At the HSE06 level, Mg4Sn3GeAs8 (space group P1) (+2% uniaxial deformation along [001]) shows a calculated smallest direct gap of 1.325 eV, an energy relative to the unstrained cell of 2.018 meV/atom and a uniaxial stress, positive in tension of 1.289 GPa.

At the CAM-B3LYP level, K2Ca2SbBi (space group P4mm) shows a calculated smallest direct gap of 4.318 eV.

According to DD-r2SCANH, C5H8NO3PS (space group P21/c) (P = 4.5 GPa) has a calculated smallest direct gap of 5.258 eV.

According to MACE-MPA-0 (machine-learned potential), nickel trifluoride (space group Pm-3m) has a shear modulus (Hill average) of 34.30 GPa, a Young's modulus (Hill average) of 83.66 GPa, an elastic constant C11 of 135.5 GPa, an elastic constant C12 of 6.85 GPa, an elastic constant C44 of 21.88 GPa and a Poisson's ratio (Hill average) of 0.220.